Computed values

formula  space group  theory  magnetic moment per atom [μB per atom]
Al3 B1 N4  No. 31  DFT-r2SCAN  0.0
YScF6  Fm-3m  r²SCAN+U  0.0